First-principles data

| Formula | Space group | System | Theory | Remark | ZPE-uncorrected E_bind(F_i–vacancy) with attraction taken as positive [eV] | Vacancy trap binding energy for the fluorine interstitial (attraction positive, r2SCAN ZPVE included) [eV] |
|---|---|---|---|---|---|---|
| vanadium monocarbide | Fm-3m | F trapped at a vacancy of V, 5 V and 10 C around the F atom, C of the host moved out of lattice position | r²SCAN+rVV10 on rescaled r²SCAN geometries | not checked against measurements; run without spin, though r2SCAN would give the crystal moments; the lone vacancy reconstructs, with host C displaced off the lattice sites | 3.63 | 3.63 |